Within GGA-PBEsol, the band of the rock of CH3 bonded to In (the lower in wavenumber of 2 such; 2 modes per cell) at the reacting site after the step Hf-O-H* + InMe3 → Hf-O-InMe2* + CH4 (earlier: HfCl4 binds at O-H and loses Cl as HCl, then H2O replaces the grafted group's Cl with OH, releasing HCl (three times)) on (101) surface of α-cristobalite SiO2 with 4.9 Q³ silanols/nm² (1.6 nm² cell) (remark: not checked against measurements; noisy force constants; the product may have lower forms; less sure, as it couples to atoms that were held; rough, from few k-points) is found to have an IR band intensity per simulation cell (sum over both field directions parallel to the surface) of 120 km/mol.